{"compound": "an isolated pair of neutral Ne and As atoms", "system": "lowest electronic state found", "method": "scalar-relativistic r²SCAN", "highest occupied orbital eigenvalue εH at 1.6 Å [eV]": -4.11, "highest occupied orbital eigenvalue εH at 1.8 Å [eV]": -4.29, "highest occupied orbital eigenvalue εH at 2 Å [eV]": -4.65, "highest occupied orbital eigenvalue εH at 2.2 Å [eV]": -5.24, "highest occupied orbital eigenvalue εH at 2.4 Å [eV]": -5.65, "highest occupied orbital eigenvalue εH at 2.6 Å [eV]": -5.91}
{"compound": "Cu", "space_group": "Fm-3m", "system": "under a constant hydrostatic pressure of 8 GPa, in tension along [111], other stresses relaxed, stress and strain counted from the hydrostatic state", "method": "r2SCAN meta-GGA", "remark": "past the first instability in r2SCAN", "transverse strain perpendicular to the loading direction and to [1-10] at 12.5% tensile strain [%]": -2.3, "transverse strain perpendicular to the loading direction and to [1-10] at 15% tensile strain [%]": -2.6, "transverse strain perpendicular to the loading direction and to [1-10] at 17.5% tensile strain [%]": -2.8, "transverse strain perpendicular to the loading direction and to [1-10] at 20% tensile strain [%]": -3.0, "transverse strain perpendicular to the loading direction and to [1-10] at 22.5% tensile strain [%]": -3.2, "transverse strain perpendicular to the loading direction and to [1-10] at 25% tensile strain [%]": -3.4}
{"compound": "amorphous In-Ga-Zn oxide (In:Ga:Zn = 1:1:2)", "system": "O atom (bonded to 1 In, 1 Ga and 1 Zn at 1.83 to 2.13 Å), defect-free, quenched sample 5", "method": "LAK on r²SCAN geometries", "remark": "such values missed their lab check; a learned potential made the glass", "C_Q (e²qQ/h) of ¹⁷O [MHz]": 4.97}
{"compound": "gas-phase reaction GaH2(NHMe) → GaH3 + HN=CH2", "method": "PBE0-D3(BJ)", "remark": "not checked against measurements; the saddle lies below the separated products", "single-step barrier height in enthalpy at 298 K [kJ mol⁻¹]": 156.5, "single-step entropy of the transition state relative to the reactants at 298 K and 1 bar [J/(mol K)]": -8}
{"compound": "AlMe3 adsorbed on β-Si3N4(0001) with 6.0 Si-H and 6.0 NH per nm²", "system": "non-dissociative adsorption, θ = 0.67 nm⁻²", "method": "rev-vdW-DF2//r²SCAN+rVV10", "remark": "not checked against measurements", "ΔE_ads relative to ½ Al2(CH3)6(g) [eV]": -0.43}
{"compound": "amorphous indium gallium oxide with an atomic In:Ga ratio of 1:1", "system": "O atom (bonded to 1 In and 2 Ga; 3.87 Å from the defect) at an O vacancy holding one H (charge +1; as H on metal; the missing O was bonded to 3 In; nearest metals In at 2.0 Å, In at 2.1 Å, In at 2.5 Å, Ga at 3.2 Å and In at 3.5 Å)", "method": "HSE06 on r²SCAN geometries", "remark": "such values missed their lab check; a learned potential made the glass", "C_Q (e²qQ/h) of ¹⁷O [MHz]": 4.39}
{"compound": "(100) silicon with a 2×1 dimer reconstruction and every dimer atom singly F-terminated", "system": "etch step F2(g) → F (on a further Si) + F (on a further Si and its neighbour Si), with the surface's Si-Si parted (the first reaction of F2 near the C-Si dimer bond of (*Si)2(*SiF)CF; C in place of the reacting Si atom), lateral cell size: 1.18 nm²", "method": "transition-state theory on RPBE//r²SCAN+rVV10", "remark": "r2SCAN+rVV10 missed its lab check on barriers; another bond may react more easily", "log₁₀ of the barrier-crossing rate (s⁻¹ per free site) from the gas phase at 25 °C and 1 Torr": -1.0, "log₁₀ of the barrier-crossing rate (s⁻¹ per free site) from the gas phase at 250 °C and 1 Torr": 0.8, "log₁₀ of the barrier-crossing rate (s⁻¹ per free site) from the gas phase at 600 °C and 1 Torr": 2.0}
{"compound": "rupture of the Si–N linkage of Si(OH)3-N(SiH3)2, a molecular model of silicon nitride, by HF together with HCl in aqueous medium", "system": "explicit solvation by 3 extra waters, 1 molar etchant in preassociated form, associative channel", "method": "r²SCAN-D4/SMD//B3LYP-D4", "remark": "this method missed its lab check", "G_rel of the reactant complex (RC) at 25 °C, with the infinitely separated reactants set to zero [kJ mol⁻¹]": 12.8, "free energy of TS1 (Si–F formation with H transfer) relative to the isolated reactants at 25 °C [kJ mol⁻¹]": 53.5, "free energy of the adduct intermediate relative to the isolated reactants at 25 °C [kJ mol⁻¹]": 2.0, "ΔG(isolated reactants → transition state 2) for cleavage of the Si–N bond at 25 °C [kJ mol⁻¹]": 3.5, "product-complex free energy at 25 °C, referenced to the free reactants [kJ mol⁻¹]": -42.5}
{"compound": "amorphous Ga-Zn oxide (Ga:Zn = 1:5)", "system": "Zn atom (neighbours O at 1.94, 1.96, 1.99 and 2.11 Å; nearest metal Zn at 2.89 Å; 3.43 Å from the defect) at interstitial H (charge 0; as H on metal; nearest metals Zn at 1.7 Å, Zn at 1.7 Å, Ga at 2.9 Å, Zn at 3.0 Å and Zn at 3.1 Å)", "method": "r2SCAN meta-GGA", "remark": "a learned potential made the glass; the structure isn't a minimum in HSE06; this form is never the stable one in HSE06", "s-orbital spin population in the atom's PAW sphere [electrons]": -0.002, "atomic p spin population (PAW sphere) [electrons]": -0.001, "nd↑ − nd↓ in the atom's PAW sphere [electrons]": 0.008}
{"compound": "reaction Al(CH3CH(CH3)O)(CH3)2* → Al(CH3)2* + CH3CH(CH3)O* on γ-TiAl(110)", "method": "non-spin-polarized r²SCAN+rVV10//rev-vdW-DF2", "remark": "the same calculation in rev-vdW-DF2 missed its lab check; these minima needn't be the lowest", "Ea,fwd (from the adjacent pre-TS minimum) [eV]": 0.842, "reverse activation energy relative to the adjacent product-side local minimum [eV]": 0.536}
{"compound": "OH-terminated amorphous SiO2 (4.1 OH nm⁻²)", "system": "full inhibitor layer of hexanethiol (bound by HexSH + OH* → C6H13S* + H2O), 1.45 nm² periodic slab, molecular surface concentration 3.4 nm⁻²", "method": "r²SCAN+rVV10", "remark": "one patch of a glass that a learned potential made; the full layer is unfavourable at 200 °C and 100 Pa; the slab has a lower form; this layer may not form", "widest opening diameter with the most weakly bound molecule removed [Å]": 3.3, "surface coverage θ from the molecules' van der Waals radii": 1, "maximum pinhole diameter [Å]": 0.2, "⟨z_top⟩ of the adsorbed molecules relative to the surface [Å]": 5.7}
{"compound": "AlCl3 on the chlorinated (-111) surface of monoclinic HfO2, carrying 2.3 terminal and 6.9 bridging Cl per nm²", "system": "non-dissociative adsorption, θ = 0.76 nm⁻²", "method": "r²SCAN+rVV10", "remark": "not checked against measurements", "energy of adsorption from half an isolated Al2Cl6 molecule [eV]": -0.29}
{"compound": "ZrO2:Ce (6.25 cat%) in the monoclinic P21/c phase", "system": "polar-phase (001) in-plane lattice, ε∥ = -3%, this phase in its lowest-energy epitaxial orientation, single quasirandom Zr30Ce2O64 supercell", "method": "r²SCAN+rVV10", "remark": "not checked against measurements; the monoclinic phase is strongly distorted", "ΔE relative to the polar Pca2_1 film [meV per formula unit]": -13.8}
{"compound": "gaseous SnCl2(NCMe)⁻", "system": "doublet, in loosely held pieces, anion of: (acetonitrile)dichlorotin", "method": "ωB97X-D3(BJ)", "ZPE [eV]": 1.303}
{"compound": "N substituting for O together with added H near the amorphous SiO2/amorphous InGaZnO4 interface (structural model 2)", "system": "a-InGaZnO4 side of interface 1, d = 1.5 Å", "method": "HISS", "remark": "one site in one model; not checked against measurements", "binding energy of H relative to a free H atom (positive if bound), charge state 0 before and after binding [eV]": 4.66, "H binding energy with EF at the conduction band edge of a-InGaZnO4 (free-atom reference, positive = bound) [eV]": 4.66}
{"compound": "clean Si-Co-Si trilayer-terminated CoSi2(111)", "system": "surface Co atom (bonded to 7 Si, and to Se of the adsorbate; 0.4 Å below the adsorbate-free surface's top heavy atom) beside intact adsorbed H2Se, adsorbate coverage of 0.91 per nm²", "method": "RPBE ΔSCF on r²SCAN+rVV10 geometries", "remark": "its lab check passed, but had no case like this; its calibration, in a metal, may not carry over; at best metastable, as a reacted form is lower", "Co 2p3/2 binding energy (referenced to the Fermi level, calibrated to one measured line) [eV]": 778.41}